Computed values

Calculations on Ru9Pt in P-6m2 with PBEsol yield a N(E) within ~0.2 eV of EF of 0.852 states/eV per atom.

Calculations on Pt5Cu in P4/mmm with PBEsol+SOC yield a N(E) within ~0.2 eV of EF of 1.420 states/eV per atom.

With HSEsol, we obtain for Os6BSi2 in P-62m (in the Fe6BSi2 lattice) a N(E) within ~0.2 eV of EF of 0.444 states/eV per atom.

With PBEsol, we obtain for Tm2PdPtSb2 in P-4m2 (remark: doubtful: the average over energy may be far from the value at the Fermi level itself, and can even change the other way) a N(E) within ~0.2 eV of EF of 3.244 states/eV per atom.

Calculations on Sb3GaS4Te2 in Cm with r2SCAN yield a N(E) within ~0.2 eV of EF of 0.258 states/eV per atom.

Calculations on Y2Mn2CSi2 in C2/m (NM calculation) with r2SCAN yield a N(E) within ~0.2 eV of EF of 0.697 states/eV per atom.

Calculations on chromium monocarbide in Fm-3m (ε_biax = -3% in the (001) plane) with AM05 yield a N(E) within ~0.2 eV of EF of 0.952 states/eV per atom, a mean Fermi speed of 3.399 10⁵ m/s, a maximum local spin moment of 0.000 Bohr magnetons, a strain energy per atom of 36.60 meV atom⁻¹ and an average in-plane stress (tensile positive) of -27.65 GPa.

Calculations on Ag in Pm-3n with HSE06 yield a N(E) within ~0.2 eV of EF of 0.211 states/eV per atom.

With r2SCAN+rVV10, we obtain for Hg3SnSe3Te in Amm2 a N(E) within ~0.2 eV of EF of 0.258 states/eV per atom.

Calculations on Ta2FeIr3 in Cmmm (in the V2FeIr3 lattice) with AM05 yield a N(E) within ~0.2 eV of EF of 0.480 states/eV per atom.

With PBEsol, we obtain for Ni2Cu2In5Bi in P3m1 (on the lattice of Ni2Ag2In5Bi) a N(E) within ~0.2 eV of EF of 0.476 states/eV per atom.

Calculations on RhPtAgAl in F-43m (at 15 GPa) with r2SCAN+SOC yield a N(E) within ~0.2 eV of EF of 0.542 states/eV per atom and a mean Fermi speed of 4.453 10⁵ m/s.

With HSE06, we obtain for Ba2UCuS6 in Fm-3m a N(E) within ~0.2 eV of EF of 0.749 states/eV per atom.

With AM05, we obtain for Mg4Ag3 in I4/mmm a N(E) within ~0.2 eV of EF of 0.271 states/eV per atom.

With SCAN, we obtain for Ta5Sn in Cmmm a N(E) within ~0.2 eV of EF of 0.687 states/eV per atom.

Calculations on TaNi7 in Fm-3m (+3% uniaxial deformation along [110], cell otherwise fixed) with r2SCAN yield a N(E) within ~0.2 eV of EF of 0.866 states/eV per atom.